DFT results

hexagonal WSi2 in P6222 (+2% biaxial strain in the (11-20) plane, other dimensions held) was studied in r2SCAN meta-GGA, where its calculated min. direct gap equals 0.745 eV. tetragonal BiAlPd$_4$Y$_4$ in P4/m, no. 83 (+3% uniaxial strain along [100]) was studied in MACE-MPA-0 (machine-learned potential), where its mean atomic volume equals 22.8 Å^3/atom. CePbGa2O6 in No. 155 (ε_[0001] = -2.25%, uniaxial) was studied in DFT (PBE), where its calculated min. direct gap equals 0.464 eV. trigonal Al$_3$P$_2$As in P3m1, no. 156 (+2.25% shear strain between [1-100] and [11-20]) was studied in DFT (PBEsol), where its strain energy E$_s$ equals 1.606 meV per atom and its shear stress equals 1.075 GPa. Within PBE+U, NaFeAs3O9 in P-6c2 is found to have a net magnetization of 0.00 μB per atom. hexagonal indium monobismuthide in P6$_3$mc, no. 186 was studied in DFT (PBE) (remark: doubtful: it includes the strain energy of another functional's geometry), where its total energy with respect to the Immm structure equals -1.80 meV per atom. tetragonal Zn$_2$SeTe in P$\bar{4}$m2, no. 115 (+1% biaxial strain in the (100) plane) was studied in PBE0, where its calculated min. direct gap equals 2.526 eV. In the lab, unstrained ZnSe0.5Te0.5 (alloy, F-43m) shows a band gap of 2.12 eV. Within HSE06 hybrid DFT, a 2D sheet of Sc$_2$SeTe$_2$ (+1.2% uniaxial strain in its plane, at right angles to a shortest lattice vector) (remark: doubtful) is found to have an E$_{vac}$ − E$_{CBM}$ of 4.39 eV. Within MACE-MPA-0 (machine-learned potential), InAlSb2 in R3m is found to have a lowest zone-centre optic mode frequency (negative when imaginary) of 40.49 1/cm. A sheet of GaTe (on the lattice of GaSe) was studied in DFT (PBE), where its calculated band gap E$_g$ equals 0.77 eV. Within r2SCAN meta-GGA, rhombohedral Ta$_3$Sb$_2$ in R$\bar{3}$m, no. 166 (on the lattice of V3Sb2) is found to have a nearest-neighbor distance averaged over all atoms of 2.735 angstrom and an average Ta-site bond length (11 nearest neighbors) of 2.784 angstrom. Within r²SCAN+rVV10, monoclinic PdZrS$_4$ in P2/m, no. 10 (+1.2% biaxial strain in the (100) plane) is found to have a mean atomic volume of 20.8 Å^3/atom. Within PET-OMat-S (machine-learned potential), ThInTe in P4/nmm (on the lattice of ThBiTe) is found to have a C$_{44}$ of 25.50 GPa, a polycrystalline Poisson's ratio ν (Hill average) of 0.301, a polycrystalline P-wave velocity of 3.129 km/s, a S-wave velocity of the polycrystalline material of 1.669 km/s and a Debye temperature (elastic) of 175.8 K. Within DFT (PBE), monoclinic NiPt$_3$Si$_4$ in Pm, no. 6 (+3% biaxial strain in the (001) plane) is found to have a density of states within about 0.2 eV of the Fermi energy of 0.256 states/eV per atom, a strain energy E$_s$ of 19.15 meV per atom and an average in-plane stress (σ$_{xx}$ + σ$_{yy}$)/2 (tensile > 0) of 6.798 GPa. Within DFT (PBEsol), rhombohedral Cs$_2$TeCl$_3$I$_3$ in R3m, no. 160 is found to have a calculated band gap E$_g$ of 1.87 eV. Ba2ScTaO6 in Pmm2 was studied in DFT (PBE) (remark: doubtful), where its conduction-band effective mass equals 0.58 m_0.